{"formula": "hexagonal FeGe (101̄0)", "sg": "P6/mmm, no. 191", "case": "d_slab = 14.3 Å", "xc": "DFT-LDA", "vacuum work function [eV]": 4.48}
{"formula": "CoNiCu", "sg": "Imm2", "case": "(100) surface, 6.2 Å film", "xc": "optB88-vdW", "vacuum work function [eV]": 4.32}
{"formula": "NiSi", "case": "slab model of the (001) surface, thickness of about 11 Å, with substitution of the outermost Ni by Ti", "xc": "r2SCAN meta-GGA", "vacuum work function [eV]": 3.97}
{"formula": "NbMoSe4", "sg": "Cm", "case": "sheet, 2 layers", "xc": "r2SCAN+rVV10", "vacuum work function [eV]": 5.74}
{"formula": "Hg₂AsI", "sg": "R3m, no. 160", "case": "atomically thin sheet, 1-layer-thick film", "xc": "PBE+D3(BJ)", "remark": "doubtful", "vacuum work function [eV]": 3.89}
{"formula": "PtTiSi₂ (100)", "sg": "Pmn2₁, no. 31", "case": "d_slab = 8.1 Å", "xc": "GGA-PBE", "vacuum work function [eV]": 4.40}
{"formula": "TiSTe", "sg": "P3m1, no. 156", "case": "atomically thin sheet, 1-layer-thick film", "xc": "rVV10", "vacuum work function [eV]": 5.14}
{"formula": "Ga₃Fe (001)", "sg": "P4₂/mnm, no. 136", "case": "d_slab = 16.4 Å", "xc": "GGA-PBE", "remark": "doubtful", "vacuum work function [eV]": 4.45}
{"formula": "Ni2Ga3", "sg": "P-3m1", "case": "(0001) surface, 14.8 Å film", "xc": "r2SCAN meta-GGA", "vacuum work function [eV]": 4.62}
{"formula": "NiTiGe (100)", "sg": "Pnma, no. 62", "case": "d_slab = 12.4 Å", "xc": "MS2", "vacuum work function [eV]": 2.91}
{"formula": "PdCo", "case": "slab model of the (112̄0) surface, film thickness ~8 Å", "xc": "GGA-PBE", "vacuum work function [eV]": 4.63}
{"formula": "Ta₂HfC₃", "case": "slab model of the (001) surface, ≈10-Å-thick layer, film plane {110} in the underlying cubic frame, outermost Ta exchanged for W", "xc": "GGA-PBEsol", "vacuum work function [eV]": 4.66}